Simulation summary

When Zn4P6N12S (#217) (under uniaxial strain of -4.5% in the [111] direction) is calculated with hybrid DFT (HSE06), the mean electron mass is 1.04 electron masses.